* GaAgSiSe₄ in I-4, on the lattice of AgInSiSe4: r²SCAN calculated smallest direct gap 2.071 eV
* intermetallic RhZnSn in F-43m: PET-OMAD-S (machine-learned potential) formation energy -0.31 eV/atom